Calculated properties

1. AuNbF6 in Fm-3m: DFT-PBEsol (remark: doubtful) hole effective mass m_h* harmonically averaged over directions 1.711 mₑ
2. Ba2OsBiO6 in R-3, No. 148: mBEEF (remark: not the ground state) hole effective mass m_h* harmonically averaged over directions 2.188 mₑ, highest spin magnetic moment among all atomic sites 2.099 μB
3. TlGaF4 in P4/mmm, No. 123: DFT-PBEsol hole effective mass m_h* harmonically averaged over directions 1.246 mₑ, C11 187.6 GPa, C12 20.43 GPa, C13 24.14 GPa, C33 90.01 GPa, C44 -3.49 GPa
4. Sn2Bi2STe4 in R3m, No. 160: r²SCAN+rVV10 hole effective mass m_h* harmonically averaged over directions 0.287 mₑ
5. In4SiO8 in C2/m, No. 12: DFT-HSE06 (remark: doubtful) hole effective mass m_h* harmonically averaged over directions 7.295 mₑ
6. CdInAsS in R3m, No. 160: r²SCAN-L hole effective mass m_h* harmonically averaged over directions 0.095 mₑ
7. Ga5AlP4As2 in P3m1: DFT-PBEsol hole effective mass m_h* harmonically averaged over directions 0.197 mₑ, arithmetic mean of the Voigt and Reuss shear moduli 46.50 GPa, E_VRH 115.1 GPa, C11 139.4 GPa, C12 42.85 GPa
8. AuGaSnS4 in I-4, No. 82: DFT-r2SCAN hole effective mass m_h* harmonically averaged over directions 0.431 mₑ
9. AgIn2Ga3S4Se4 in P2: DFT-r2SCAN hole effective mass m_h* harmonically averaged over directions 0.846 mₑ, largest normal-mode wavenumber at the simulation cell's Brillouin-zone center 341.7 1/cm, excess enthalpy over a mechanical mixture of P-42m AgIn5S4Se4 and P-42m AgGa5S4Se4 10.31 meV per atom
10. CsRbYInO4 in P2/m, No. 10: DFT-r2SCAN hole effective mass m_h* harmonically averaged over directions 1.200 mₑ
11. K2TlInCl8 in I-4: r²SCAN+rVV10 (remark: doubtful) hole effective mass m_h* harmonically averaged over directions 2.548 mₑ
12. Na2Li3InO4 in C2: GAM hole effective mass m_h* harmonically averaged over directions 1.731 mₑ
13. YSeF in P4/nmm, No. 129: mBEEF hole effective mass m_h* harmonically averaged over directions 0.491 mₑ
14. ordered Cd0.2Zn0.8Se0.8Te0.2 in Imm2, No. 44: DFT-r2SCAN hole effective mass m_h* harmonically averaged over directions 0.562 mₑ
15. InGa4P5 in I-4: DFT-PBEsol hole effective mass m_h* harmonically averaged over directions 0.194 mₑ, arithmetic mean of the Voigt and Reuss shear moduli 47.78 GPa, E_VRH 119.7 GPa, C11 134.7 GPa, C12 48.41 GPa
16. BaCd2O3 in P-3m1, No. 164: DFT-r2SCAN (remark: doubtful) hole effective mass m_h* harmonically averaged over directions 1.064 mₑ
17. KPH2 in Imm2, No. 44: SOGGA hole effective mass m_h* harmonically averaged over directions 0.618 mₑ
18. Cd2BiSbO6 in R-3: PBEsol+U+D3(BJ) hole effective mass m_h* harmonically averaged over directions 1.359 mₑ, arithmetic mean of the Voigt and Reuss shear moduli 61.63 GPa, E_VRH 162.1 GPa, C11 267.5 GPa, C12 133.2 GPa
19. ScBrI2 in P21/m: DFT-HSE06 (remark: doubtful) hole effective mass m_h* harmonically averaged over directions 0.517 mₑ
20. KAg2PO3S in Cm: GAM hole effective mass m_h* harmonically averaged over directions 1.682 mₑ
21. In3Ga2P5 in I-4m2: AK13 hole effective mass m_h* harmonically averaged over directions 0.285 mₑ
22. AuGeAs in R3m, No. 160: DFT-r2SCAN hole effective mass m_h* harmonically averaged over directions 0.215 mₑ
23. ordered Mg0.2Cd0.2Zn0.6Te in R3m, No. 160: r²SCAN+rVV10 hole effective mass m_h* harmonically averaged over directions 0.332 mₑ
24. Hf4SnS6Se4 in P3m1: r²SCAN+D3(BJ)-ATM hole effective mass m_h* harmonically averaged over directions 0.344 mₑ
25. ordered CaAl0.5Ga0.5NbO5 in C2, No. 5: DFT-r2SCAN hole effective mass m_h* harmonically averaged over directions 2.479 mₑ
26. RbAgSi2 in P4/mmm, No. 123: AM05 hole effective mass m_h* harmonically averaged over directions 0.619 mₑ, C11 11.17 GPa, C12 4.66 GPa, C13 -0.38 GPa, C33 139.3 GPa
27. BaSrNb4O12 in P2/m: mTASK (remark: doubtful) hole effective mass m_h* harmonically averaged over directions 1.799 mₑ
28. SrCa2PbTe4 in P2/m: DFT-r2SCAN (remark: doubtful) hole effective mass m_h* harmonically averaged over directions 1.014 mₑ
29. ordered Hg0.5Mg0.5Se0.75Te0.25 in P-4m2, No. 115: DFT-r2SCAN hole effective mass m_h* harmonically averaged over directions 0.236 mₑ
30. In3Al2P4Sb in R3m: WC hole effective mass m_h* harmonically averaged over directions 0.213 mₑ
31. AgZnSbO4 in I-4: DFT-r2SCAN (remark: doubtful) hole effective mass m_h* harmonically averaged over directions 3.294 mₑ
32. ZnAlPO in Pca2_1, No. 29: DFT-PBEsol hole effective mass m_h* harmonically averaged over directions 0.794 mₑ, arithmetic mean of the Voigt and Reuss shear moduli 39.10 GPa, E_VRH 103.3 GPa, largest normal-mode wavenumber at the simulation cell's Brillouin-zone center 622.0 1/cm, Poisson's ratio ν_H in the Hill approximation 0.321, polycrystalline longitudinal elastic wave velocity v_l 6.279 km/s